First-principles data

Within r²SCAN+U+rVV10, MnBaO2At (Cmcm) is found to have an electron effective mass along the c axis of 1.0 mₑ, a me* along a of 7.7 mₑ and an electron effective mass along the b axis of 48 mₑ.